Task: estimate the r2SCAN result for Sc6Cu4AlIn (Pmmm).
Answer: atomic volume 18.3 Å3/atom

Task: estimate the HSE06 result for tetragonal Ti2Nb3Ru5 (No. 123) (P = 10 GPa).
Answer: atomic volume 14.4 Å3/atom